Computed values

formula, symmetry, case, method, remark, result
zirconium telluride (Zr5Te4), "I4/m, no. 87", (001) in-plane biaxial strain of +0.8%, vdW-DF-C09, -, computed band gap 0.00 eV
ordered HgS0.2Te0.8, "Imm2, no. 44", -, Stillinger-Weber (force field), -, shear modulus (Hill average) 14.95 GPa; Young's modulus (Hill average) 40.50 GPa; Poisson's ratio (Hill average) 0.355; longitudinal speed of sound in a polycrystal 2.866 km/s; transverse speed of sound in a polycrystal 1.359 km/s; elastic Debye temperature 143.8 K
Mg4Te2I3Br, Cm, -, r2SCAN+D3(BJ)-ATM, doubtful, mean electron effective mass 0.36 m_e
Ba2CoPO6, "Fm-3m, no. 225", FM spin arrangement, DFT (r2SCAN), "doubtful: the run may have ended in a false, metastable or unconverged electronic or spin state", density of states within about 0.4 eV of the Fermi level 0.407 states/eV per atom; spin polarisation near the Fermi level -95.08 %